DFT-r2SCAN predicts that HgZn3Se2Te2 (space group Pmm2) (+1% biaxial strain in the (001) plane) has an E<sub>strain</sub> of 0.952 meV/atom and a mean in-plane normal stress in the tension-positive convention of 0.596 GPa.
DFT-PBEsol predicts that rock salt CsCl (+1% uniaxial strain along [110]) has an E<sub>strain</sub> of 0.151 meV/atom and an applied uniaxial stress (σ > 0 for tension) of 0.123 GPa.
DFT-PBEsol gives Sn2GeSi (space group R3m) (+1.2% biaxial strain in the (0001) plane) an E<sub>strain</sub> of 3.110 meV/atom and a mean in-plane normal stress in the tension-positive convention of 1.458 GPa.
MACE-MPA-0 (machine-learned potential) gives TaFePb<sub>2</sub>O<sub>6</sub> (space group P4/mmm) (+2% biaxial strain in the (100) plane, other dimensions held) an E<sub>strain</sub> of 11.75 meV/atom and a mean in-plane normal stress in the tension-positive convention of 6.738 GPa.
MACE-MPA-0 (machine-learned potential) predicts that ordered Ba<sub>0.5</sub>Ca<sub>0.5</sub>Mg<sub>2</sub>P<sub>2</sub> (space group P2/m) (+3% biaxial strain in the (100) plane) has an E<sub>strain</sub> of 15.65 meV/atom and a mean in-plane normal stress in the tension-positive convention of 3.398 GPa.
GFN1-xTB (tight binding) gives ordered Ga<sub>0.75</sub>Al<sub>0.25</sub>N (space group Pm) (-3% biaxial strain in the (001) plane) an E<sub>strain</sub> of 14.90 meV/atom and a mean in-plane normal stress in the tension-positive convention of -6.415 GPa.
CHGNet 0.3.0 (machine-learned potential) predicts that Ni3Fe (space group I4/mmm) (-1.2% biaxial strain in the (001) plane) has an E<sub>strain</sub> of 1.328 meV/atom and a mean in-plane normal stress in the tension-positive convention of -1.482 GPa.
DFT (LDA) predicts that SnPbSeTe (space group P4/mmm) (-1% uniaxial strain along [110]) has an E<sub>strain</sub> of 1.491 meV/atom and an applied uniaxial stress (σ > 0 for tension) of -1.544 GPa.